antipolar o-HfO₂ (Pbca) doped with 12.5 cat.% Gd and with F on 6.25% of the anion sites, cell and ions relaxed to zero stress, single Hf₂₈Gd₄O₆₀F₄ SQS cell | r2SCAN+rVV10 (remark: not checked against measurements; 4f levels left out) | theoretical band gap (counting any defect levels): 4.84 eV
polar orthorhombic (Pca21) ZrO2 with Zn on 3.12% of the cation sites and compensating vacancies on 1.56% of the O sites, (001) film at +2% biaxial strain, one quasi-random Zr31ZnO63 cell | PBEsol (remark: not checked against measurements) | theoretical band gap (counting any defect levels): 3.45 eV